DFT results

[r²SCAN+rVV10 with HSE06 band edges] orthorhombic PdS2 [Pbca, #61], P_S, under the most favorable growth conditions for the defect: defect formation energy at the valence band maximum (q = 0) = 1.33 eV, defect formation energy at the valence band maximum (q = -1) = 1.39 eV
[r²SCAN+rVV10 with HSE06 band edges] In4CdAs4Se [R3m, #160], F_Se, under the most favorable growth conditions for the defect (remark: further charges may be stable): defect formation energy at the valence band maximum (q = +1) = 0.65 eV, defect formation energy at the valence band maximum (q = -1) = 1.94 eV
[r²SCAN with HSE06 band edges] NaNdTiO4 [P4/nmm], O vacancy, site 2c at 0.25 0.25 0.91, in the growth that favours it most (remark: The perfect crystal gains by a distortion that a defect or a carrier set off in another calculation, so it is probably unstable at 0 K, and these numbers are for the undistorted form): defect formation energy at the valence band maximum (q = +2) = -6.05 eV, defect formation energy at the valence band maximum (q = +1) = -2.50 eV, defect formation energy at the valence band maximum (q = 0) = 1.25 eV
[r²SCAN+rVV10 with HSE06 band edges] chalcopyrite AgGaSe2 [I-42d], Tm on Ag's site, in the growth that favours it most (remark: further charges may be stable): defect formation energy at the valence band maximum (q = +2) = 0.36 eV, defect formation energy at the valence band maximum (q = +1) = 1.74 eV, defect formation energy at the valence band maximum (q = 0) = 3.17 eV
[r²SCAN with HSE06 band edges] AgLa3SiSe7 [P63, #173], Se_Si, under the most favorable growth conditions for the defect: defect formation energy at the valence band maximum (q = +2) = 0.82 eV, defect formation energy at the valence band maximum (q = +1) = 1.03 eV, defect formation energy at the valence band maximum (q = 0) = 1.58 eV, defect formation energy at the valence band maximum (q = -1) = 3.08 eV, defect formation energy at the valence band maximum (q = -2) = 4.66 eV
[r²SCAN+rVV10 with HSE06 band edges] Y4GeTe4 [C2/m, no. 12], Mn-on-Y substitution, Wyckoff 4i, x = 0.41, y = 0, z = 0.09, growth conditions giving the defect its lowest formation energy: defect formation energy at the valence band maximum (q = +1) = 1.84 eV, defect formation energy at the valence band maximum (q = 0) = 1.49 eV, defect formation energy at the valence band maximum (q = -1) = 1.53 eV
[r²SCAN with HSE06 band edges] high-temperature LaBO3, Si_B, under the most favorable growth conditions for the defect: defect formation energy at the valence band maximum (q = +1) = -1.98 eV, defect formation energy at the valence band maximum (q = 0) = 1.99 eV, defect formation energy at the valence band maximum (q = -1) = 5.62 eV
[r²SCAN+rVV10 with HSE06 band edges] WSeS [P-3m1], S vacancy, in the growth that favours it most: defect formation energy at the valence band maximum (q = 0) = 2.22 eV, defect formation energy at the valence band maximum (q = -1) = 3.39 eV
[r²SCAN+rVV10 with HSE06 band edges] alpha-GeTe [R3m, #160], Ru_i, under the most favorable growth conditions for the defect: defect formation energy at the valence band maximum (q = +3) = 3.15 eV, defect formation energy at the valence band maximum (q = +1) = 2.44 eV, defect formation energy at the valence band maximum (q = 0) = 2.44 eV, defect formation energy at the valence band maximum (q = -1) = 2.81 eV, defect formation energy at the valence band maximum (q = -2) = 3.25 eV
[r²SCAN with HSE06 band edges] ZnY2O4 [C2/m, #12], Y_Zn, under the most favorable growth conditions for the defect: defect formation energy at the valence band maximum (q = +1) = -1.48 eV, defect formation energy at the valence band maximum (q = 0) = 2.05 eV, defect formation energy at the valence band maximum (q = -1) = 5.32 eV, defect formation energy at the valence band maximum (q = -2) = 8.76 eV, defect formation energy at the valence band maximum (q = -3) = 12.33 eV
[r²SCAN with HSE06 band edges] GeS2 [I-42d], Ho on Ge's site, in the growth that favours it most (remark: further charges may be stable): defect formation energy at the valence band maximum (q = +2) = 1.24 eV, defect formation energy at the valence band maximum (q = +1) = 1.94 eV, defect formation energy at the valence band maximum (q = -1) = 3.60 eV
[r²SCAN+rVV10 with HSE06 band edges] Cs2Rb3Br5 [C2/m], Ho on Rb's site, site 2a at 0 0 0, in the growth that favours it most (remark: further charges may be stable): defect formation energy at the valence band maximum (q = +2) = -6.96 eV
[r²SCAN+rVV10 with HSE06 band edges] ordered In0.875Al0.125As [F-43m, #216], O_As, 16e site, x = 0.88, y = 0.88, z = 0.88, in the growth limit that most favours the defect: defect formation energy at the valence band maximum (q = +1) = 2.92 eV, defect formation energy at the valence band maximum (q = 0) = 3.61 eV
[r²SCAN with HSE06 band edges] bromellite (BeO), F_O, under the most favorable growth conditions for the defect (remark: further charges may be stable): defect formation energy at the valence band maximum (q = +1) = -4.09 eV, defect formation energy at the valence band maximum (q = 0) = 4.29 eV, defect formation energy at the valence band maximum (q = -1) = 11.85 eV
[r²SCAN with HSE06 band edges] MoO3 [Pna21, #33], N_O, 4a position (0.2, 0.29, 0.46), optimal growth conditions for forming this defect: defect formation energy at the valence band maximum (q = +2) = 0.38 eV, defect formation energy at the valence band maximum (q = 0) = 4.47 eV, defect formation energy at the valence band maximum (q = -1) = 5.92 eV
[r²SCAN with HSE06 band edges] rhombohedral DyOF, F_O, under the most favorable growth conditions for the defect: defect formation energy at the valence band maximum (q = +1) = -4.67 eV